Calculated properties

| Crystal | Symmetry | Case | Theory | Remark | Result |
|---|---|---|---|---|---|
| dipotassium disulfide | P-62m | neutral S monovacancy (site 2 of 2), 36-atom cell, S-rich | GGA-PBE | - | formation enthalpy 1.05 eV |
| ordered Mg0.75Zn0.25GeO3 | C2 | - | LDA+U | doubtful: it includes the strain energy of another functional's geometry | energy relative to the composition-weighted average of MgGeO3 and ZnGeO3 in their C2/c forms -1.732 meV/atom |